Task: estimate the r2SCAN+rVV10 result for orthorhombic TiCo in No. 63.
Answer: volume 12.9 Å³/atom

Task: estimate the MACE-MPA-0 (machine-learned potential) result for YAgTe2 in P-3m1.
Answer: volume 29.0 Å³/atom